First-principles data

r2SCAN on HSE06 geometries run on cubic diamond (C), substitutional Ru impurity (Ru(C)), charge -1, spin 1/2, about C3v symmetry, nucleus: C with 4 C at 1.54 to 1.56 Å, 3.1 Å from the atom with the most spin, mean of 3 alike (remark: in a test radical the isotropic part was over 25% off the all-electron value) finished: carbon-13 contact hyperfine coupling = 9.61 MHz, dipolar ¹³C hyperfine coupling constant T (A∥ = a_iso + 2T) = 0.49 MHz
DD-PBE0 on HSE06 geometries run on beta-SiC, pair made of an Al-for-Si substitution and a C-on-Si antisite (Al(Si)–C(Si)), 3C polytype, charge 0, spin 1/2, about Cs symmetry, nucleus: C with 3 Si at 1.85 to 1.87 Å and 1 Al at 1.95 Å, 3.27 Å from the atom with the most spin, mean of 2 alike finished: carbon-13 contact hyperfine coupling = 6.31 MHz, dipolar ¹³C hyperfine coupling constant T (A∥ = a_iso + 2T) = 5.95 MHz, ∫(ρ↑ − ρ↓) dV over the atom's Voronoi cell = 0.054 electrons